Relaxed structures from a DFT study of an As vacancy near the interface of Al2O3 on cation-terminated In0.5Ga0.5As(001)

They can include metastable forms and reference structures, such as a clean host or a free molecule. Learned potentials proposed many of the starting structures, and made any amorphous part.

A periodic cell (Al116As95Ga56H4In56O196, net moment 1 μB), relaxed in HSE06:
523
Lattice="11.849 11.7451 0 -11.849 11.7451 0 0.4268 0.5867 31.418" pbc="T T T"
In -5.332 5.633 0.032
In -5.342 17.4 0.019
Ga -2.756 3.144 0.097
O -3.989 10.581 0.132
O 7.871 10.587 0.126
In 0.511 11.839 0.091
In -11.362 11.863 0.063
Ga -2.773 14.878 0.066
Ga 2.667 3.331 0.238
Ga 2.68 15.053 0.242
In -0.414 6.605 0.275
In -0.436 18.375 0.276
In -5.711 11.801 0.466
In 6.148 11.805 0.464
Ga -8.935 9.179 0.839
Ga 2.938 9.161 0.848
Ga -2.883 9.265 0.837
Ga 8.973 9.278 0.845
As 4.399 4.756 1.521
As 4.404 16.492 1.527
As -1.59 16.46 1.642
As -1.582 4.72 1.665
As -4.199 13.554 1.655
As 7.66 13.554 1.665
As -4.31 7.455 1.759
As 1.56 7.47 1.829
As -10.156 13.422 1.822
As 1.707 13.411 1.835
As -4.307 19.21 1.753
As 1.55 19.232 1.831
As -1.297 10.769 1.873
As 10.558 10.784 1.876
As -7.422 10.632 2.013
As 4.445 10.629 2.013
In 0.063 3.227 3.12
In -5.913 15.021 3.076
In 0.06 14.972 3.098
In 5.952 15.023 3.086
Ga 3.119 6.09 3.203
Ga -2.816 12.112 3.22
Ga 9.043 12.118 3.237
Ga -2.945 17.823 3.248
Ga 3.124 17.846 3.191
Ga -2.94 6.082 3.264
In -5.841 8.966 3.277
In 6.02 8.968 3.287
In 0.096 9.12 3.309
In 0.1 20.889 3.321
Ga -8.835 12.105 3.404
Ga 3.031 12.092 3.41
As 1.7 4.639 4.638
As -4.205 10.537 4.617
As 7.658 10.541 4.628
As 1.707 16.382 4.611
As -1.515 1.856 4.726
As -4.302 4.632 4.71
As -7.486 7.601 4.745
As -1.526 7.586 4.685
As 4.357 7.605 4.737
As -7.379 13.562 4.722
As -1.52 13.595 4.698
As 4.491 13.555 4.717
As -4.318 16.379 4.693
As -1.525 19.333 4.668
As 1.701 10.541 4.794
As -10.163 10.577 4.821
In 0.127 6.145 6.127
Ga -2.88 9.084 6.14
Ga 8.99 9.086 6.138
In -5.801 11.998 6.115
In 6.067 12.004 6.127
In 0.059 12.067 6.143
In 0.124 17.876 6.092
In 0.064 0.363 6.209
Ga -2.891 3.243 6.218
Ga 3.047 3.229 6.18
In -5.835 6.148 6.188
In 5.991 6.144 6.173
Ga -8.809 9.09 6.236
Ga 3.044 9.081 6.247
Ga -2.908 14.978 6.18
Ga 3.062 14.981 6.151
As -1.483 4.718 7.644
As -4.227 7.63 7.646
As 7.617 7.626 7.606
As -7.415 10.579 7.631
As -1.53 10.571 7.591
As 4.454 10.574 7.627
As 10.33 10.569 7.625
As -4.249 13.475 7.629
As 1.69 13.513 7.601
As -1.484 16.436 7.594
As 4.415 16.423 7.644
As 1.666 19.332 7.639
As 1.662 1.831 7.703
As 4.392 4.691 7.652
As 1.67 7.604 7.668
As 7.612 13.476 7.654
Ga 3.041 6.132 9.141
Ga -2.815 6.185 9.133
In -5.854 9.083 9.098
In 0.029 9.097 9.078
In 6.04 9.104 9.089
Ga -8.803 12.044 9.087
Ga -2.881 12.012 9.091
Ga 3.06 12.047 9.065
Ga 8.991 12.032 9.126
In -5.845 14.957 9.082
In 0.083 14.951 9.084
In 6.018 14.957 9.114
Ga -2.838 17.904 9.052
Ga 3.041 17.869 9.101
In 0.062 20.821 9.076
In 0.103 3.351 9.229
As 4.466 7.587 10.532
As -10.183 10.547 10.525
As -4.263 10.555 10.549
As 1.661 10.575 10.482
As -4.187 16.418 10.509
As -4.223 4.707 10.551
As -1.438 7.61 10.648
As 7.622 10.546 10.587
As -7.454 13.52 10.565
As -1.487 13.459 10.559
As 4.417 13.484 10.572
As 10.359 13.514 10.595
As 1.667 16.417 10.569
As -1.495 19.337 10.573
As 4.419 19.317 10.556
As 1.6 4.929 10.768
Ga 2.873 8.925 11.892
Ga -2.828 3.298 12.041
Ga 2.972 3.263 11.958
In 6.146 6.195 11.981
Ga -2.905 9.065 11.993
Ga 8.981 9.051 12.029
In 0.094 11.976 12.045
In 6.013 12.013 12.045
In 11.944 12 12.031
In -5.819 12.058 12.01
Ga 3.025 14.938 12.024
Ga -2.832 14.964 11.997
Ga 3.005 20.778 11.955
In -5.81 6.145 12.063
In 0.104 17.881 12.069
In 0.372 6.766 12.499
As 4.311 10.412 13.312
As -7.455 10.502 13.339
As -7.268 16.332 13.351
As 1.654 1.813 13.467
As -1.428 4.836 13.459
As -4.209 7.587 13.542
As -1.523 10.467 13.466
As 10.335 10.504 13.487
As -4.17 13.504 13.469
As 1.666 13.489 13.507
As 7.625 13.56 13.474
As -1.457 16.366 13.536
As 4.42 16.383 13.48
As 1.677 19.374 13.542
As -4.166 19.324 13.582
Ga -8.791 11.987 14.733
In 5.976 9.136 14.834
Ga 3.031 11.877 14.801
In -0.102 3.161 14.925
In -0.168 8.671 14.857
In -5.856 9.129 14.862
Ga -2.817 11.986 14.909
Ga 8.964 12.026 14.873
Ga 3.066 17.844 14.935
In -5.788 14.873 14.998
In 5.933 14.883 15.003
In -0.028 20.738 15.028
Ga 3.568 5.76 15.143
Ga -2.827 6.098 15.084
In 0.099 14.916 15.089
Ga -2.782 17.795 15.054
As 1.489 10.455 16.115
As 1.967 4.348 16.236
As -10.261 10.708 16.217
As -4.372 10.717 16.304
As 7.442 10.738 16.287
As -7.232 13.089 16.29
As 4.497 13.128 16.335
As 4.512 7.573 16.423
As 4.507 19.308 16.362
As -1.428 13.279 16.507
As 10.332 13.344 16.494
As -4.149 16.256 16.522
As 7.607 16.256 16.493
As 1.786 16.397 16.479
As -1.466 7.341 16.738
As -1.418 19.172 16.658
Ga 2.91 20.799 17.391
Ga -3.082 9.034 17.478
Ga 2.825 9.03 17.525
Ga 8.802 9.108 17.452
Ga 3.08 14.578 17.637
Ga -8.652 14.404 17.656
In -5.438 6.41 17.78
In -5.339 18.187 17.768
In 0.397 0.519 17.997
In 0.476 12.085 18.005
Ga -2.923 14.511 18.011
Ga 8.832 14.602 18.004
O 1.551 19.742 18.148
In 1.606 5.768 18.246
O 1.499 7.818 18.238
In -5.688 12.055 18.284
In 6.122 12.118 18.295
In 0.561 17.907 18.28
O -4.495 8.125 18.39
O 7.443 8.157 18.385
O 1.651 2.119 18.61
O 1.625 13.778 18.585
O -3.981 13.215 18.935
O 7.86 13.243 18.935
O 4.331 15.068 18.943
H -2.22 3.716 19.023
O 3.173 10 18.972
O -7.493 15.08 18.951
H -2.198 15.425 19.038
O -9.006 10.022 19.075
O -3.153 10.132 19.126
O 8.852 10.158 19.067
O 3.358 5.988 19.529
O 3.359 17.757 19.517
O -7.479 12.461 19.579
O 4.425 12.461 19.627
Al 1.405 20.723 19.583
Al -4.649 9.263 19.742
O -6.119 10.253 19.666
O 5.918 10.333 19.72
O 0.735 16.328 19.741
O 0.815 4.647 19.821
Al 4.638 4.819 19.805
Al 0.892 8.354 19.766
Al 7.345 9.305 19.752
Al 4.57 16.574 19.784
O -5.786 17.612 19.759
O 6.057 17.57 19.784
O -0.597 9.219 19.851
O -0.196 11.656 19.928
O 11.675 11.798 19.929
O -0.272 21.102 19.86
Al 1.205 2.94 20.111
Al -1.735 10.637 20.119
Al 10.251 10.64 20.119
Al -7.797 10.805 20.132
Al 4.172 10.781 20.129
Al 1.181 14.66 20.053
O -0.009 18.694 20.447
Al -7.411 13.982 20.595
Al 4.418 13.998 20.583
O 0.043 7.075 20.717
O -0.344 2.532 20.829
Al -3.801 13.214 20.752
Al 8.045 13.236 20.754
O -0.342 14.194 20.821
O 2.292 8.344 20.875
O -5.53 13.964 20.899
O 6.318 13.98 20.916
O 2.312 20.068 20.949
Al 3.155 6.86 21.038
Al 3.11 18.545 21.005
O 2.66 2.928 21.107
O -2.244 12.245 21.089
O 9.611 12.24 21.115
O 2.622 14.664 21.082
O -4.678 8.212 21.209
O 7.274 8.194 21.173
Al 0.49 17.234 21.215
Al 0.5 5.532 21.305
Al -5.652 6.695 21.35
Al 6.271 6.718 21.339
Al -0.784 20.075 21.323
O -7.051 15.779 21.382
O 4.766 15.774 21.375
O -2.217 21.261 21.372
Al -0.964 8.424 21.489
O -2.348 9.663 21.526
O -3.235 14.832 21.502
O 8.607 14.858 21.506
Al -0.376 12.524 21.575
Al 11.449 12.601 21.623
O -8.64 10.636 21.785
O 3.273 10.63 21.781
Al -1.525 3.303 21.948
O 4.624 6.94 21.95
O -4.469 11.925 21.916
O 7.395 11.965 21.945
Al -1.5 14.997 21.942
Al -5.054 15.418 21.919
Al 6.749 15.447 21.922
O 2.193 5.678 21.996
O 2.137 17.389 21.986
O 4.563 18.662 21.991
O -0.89 4.946 22.23
O -7.492 12.926 22.172
O 4.35 12.974 22.19
O -0.855 16.636 22.201
O -4.855 17.178 22.329
Al 3.118 4.087 22.447
Al 2.184 9.295 22.398
O 1.28 12.644 22.375
O -10.57 12.693 22.376
Al 3.095 15.815 22.431
O 6.947 17.197 22.368
O -2.034 7.431 22.512
O 0.351 9.125 22.502
O -1.895 19.126 22.461
Al -3.292 20.29 22.481
O 0.379 20.785 22.527
Al 2.192 20.998 22.463
Al -3.451 8.595 22.552
Al -5.817 12.82 22.627
Al 6.028 12.86 22.621
Al -2.825 11.444 22.782
Al 9.019 11.512 22.808
Al -8.949 12.118 22.813
Al 2.922 12.113 22.801
O 10.908 11.439 23.006
O -0.948 11.453 23.012
O -0.808 2.339 23.253
O -0.797 14.1 23.287
O -5.274 14.428 23.358
O 6.572 14.458 23.372
Al -1.586 6.058 23.505
Al -1.512 17.753 23.465
O 1.622 3.773 23.586
O 2.895 8.1 23.556
O 8.603 9.96 23.641
O 1.645 15.475 23.611
O 2.911 19.845 23.629
O 4.193 4.767 23.699
O -3.33 9.983 23.734
O 4.181 16.496 23.695
Al 1.066 2.079 23.782
Al 3.818 6.565 23.812
Al 0.017 10.278 23.831
Al 1.055 13.791 23.775
Al 3.827 18.299 23.806
O -4.203 19.431 23.814
Al -0.009 21.965 23.804
O -4.279 7.705 23.886
O -2.954 12.882 23.933
O 1.843 10.337 24.038
O 8.889 12.914 23.965
Al -4.494 17.725 24.017
Al -4.598 6.001 24.068
O 1.827 22.082 24.055
O -2.843 16.913 24.23
O -2.904 5.201 24.256
O -9.021 13.058 24.345
O -0.09 6.384 24.418
O -5.632 12.2 24.385
O 6.215 12.22 24.385
O 2.824 13.016 24.353
O -0.061 18.085 24.438
Al -4.448 13.498 24.585
Al 7.38 13.526 24.604
Al 1.191 5.131 24.714
O 5.292 6.827 24.723
Al 1.219 16.833 24.728
O 5.293 18.55 24.749
Al -1.509 13.428 24.908
Al 10.343 13.451 24.918
Al 2.434 8.965 25.038
Al -3.674 8.949 25.143
Al 8.214 8.948 25.078
Al 2.424 20.724 25.086
O 0.272 1.481 25.233
O 2.637 5.97 25.221
O -0.796 9.583 25.227
O 0.268 13.169 25.227
Al -6.765 16.43 25.238
O -5.008 16.553 25.227
O -0.792 21.305 25.229
Al 5.042 16.397 25.25
O 6.803 16.53 25.264
O 2.658 17.676 25.253
O -5.488 9.558 25.442
O 6.394 9.56 25.378
O -2.346 19.318 25.545
O -2.352 7.584 25.557
Al -3.302 4.159 25.724
Al -0.428 7.797 25.7
Al -3.275 15.89 25.718
Al -0.421 19.508 25.693
O -1.587 3.388 25.785
O -1.579 15.106 25.81
Al -6.437 8.158 25.913
Al 5.43 8.175 25.872
Al -5.742 11.245 25.878
Al 6.118 11.238 25.861
Al -8.129 13.241 25.878
Al 3.716 13.206 25.878
O -3.976 14.267 26.033
O -7.201 14.807 25.962
O 4.632 14.777 25.972
O 7.871 14.274 26.064
O 1.275 8.329 26.172
O 3.753 8.762 26.165
O 1.268 20.055 26.2
O 3.743 20.51 26.21
O 1.054 4.333 26.292
O -2.081 12.258 26.296
O 9.788 12.263 26.291
O 1.063 16.046 26.316
O 4.613 11.818 26.542
O -7.241 11.852 26.545
O -3.23 9.709 26.717
O 8.627 9.716 26.67
Al -1.542 10.522 26.699
Al 10.322 10.517 26.687
Al 0.765 1.069 26.838
Al 0.768 12.796 26.836
O 4.542 5.391 26.883
O 4.545 17.106 26.915
Al 2.637 5.13 26.998
O -0.685 6.592 27.047
Al 2.638 16.852 27.027
Al -2.452 18.412 27.049
Al -0.402 3.687 27.088
Al -2.45 6.671 27.062
O -5.251 7.469 27.088
O 6.592 7.496 27.071
O 0.266 11.184 27.066
O 2.42 13.23 27.121
O -9.431 13.259 27.114
Al -0.396 15.411 27.107
O -0.69 18.318 27.051
O 0.281 22.937 27.051
O -4.875 12.072 27.23
O 6.982 12.066 27.213
O -3.125 16.815 27.248
O -3.111 5.066 27.261
Al 8.491 13.043 27.379
Al -3.367 13.061 27.389
Al 2.631 8.12 27.559
Al 2.62 19.848 27.588
Al -6.989 15.446 27.727
Al 4.869 15.412 27.739
O -0.272 2.091 27.866
O -0.268 13.81 27.88
O 1.945 6.482 27.954
Al 7.657 8.863 28.012
O 1.938 18.207 27.982
Al 5.607 6.367 28.113
Al -4.191 8.845 28.054
Al 5.619 18.077 28.13
O 3.111 3.841 28.19
O -0.995 9.453 28.202
O 3.119 15.556 28.215
O -1.001 21.222 28.205
Al 0.292 6.229 28.439
O 4.19 7.597 28.377
O 6.083 9.733 28.424
Al 5.441 12.12 28.355
Al -6.41 12.166 28.363
Al 0.278 17.959 28.45
O 4.188 19.315 28.391
O -2.961 7.475 28.479
O -5.752 9.695 28.468
O 4.931 13.845 28.475
O -6.926 13.883 28.476
O 8.807 14.437 28.53
O -3.148 14.451 28.522
O -5.598 16.406 28.468
O 6.28 16.363 28.474
O -2.965 19.235 28.453
Al 0.402 10.402 28.604
Al 0.392 22.18 28.608
O -0.067 4.518 28.676
O 1.998 9.534 28.663
Al -8.754 13.729 28.75
Al -3.863 16.007 28.717
Al 8.022 15.981 28.727
O -0.072 16.246 28.694
O 1.987 21.291 28.669
O 9.257 12.086 28.842
Al 3.101 13.7 28.756
O -2.582 12.103 28.86
O -8.112 11.929 29.135
O 3.737 11.906 29.139
Al 10.6 13.166 29.23
Al -1.185 13.096 29.257
Al -6.641 8.559 29.43
Al 5.218 8.588 29.408
Al -1.839 20.241 29.445
Al -1.827 8.487 29.46
O -3.363 9.533 29.511
O 8.46 9.529 29.492
O 6.188 7.134 29.741
O -0.37 7.204 29.678
Al -8.796 10.494 29.742
O -0.036 11.738 29.733
O -0.39 18.948 29.677
O -0.063 23.535 29.711
O -5.669 7.101 29.759
Al 3.051 10.478 29.752
Al -3.764 11.182 29.785
Al 8.086 11.179 29.783
O 6.532 12.043 29.839
O -5.321 12.05 29.84
O 1.735 2.153 29.909
O 1.734 13.866 29.917
Al 0.651 3.554 30.017
Al 0.657 15.275 30.027
O -3.531 4.757 30.446
O -3.545 16.521 30.437
O -0.948 2.7 30.557
O -7.662 9.387 30.57
O 4.204 9.386 30.572
O -0.95 14.416 30.552
H -7.713 15.024 30.678
H 4.153 14.992 30.692
O 1.496 4.665 31.067
O 1.507 16.378 31.077
O -1.392 8.791 31.187
O -9.69 10.796 31.223
O 2.168 10.769 31.24
O -1.399 20.558 31.172
